a-Al2O3 between two Mo(110) contacts (6.2 extra O/nm²), Al atom (bonded to 4 O at 1.79 to 2.08 Å; 1.9 Å from the defect's centre; 2.9 Å into the amorphous Al2O3 from the electrode's outer plane) at an O vacancy (3.7 Å into the amorphous Al2O3 from the electrode's outer plane) in a stack; r2SCAN ΔSCF (remark: atoms' shifts narrowly missed their lab check; one small model of the interface; the stack has a lower, rebuilt form; a final state screened by an electron from the metal, up to 1 eV under the poorly screened one; the oxide's binding energies are probably too high); Al 2p CEBE (zero at E_F, scale calibrated to one measured line) 75.09 eV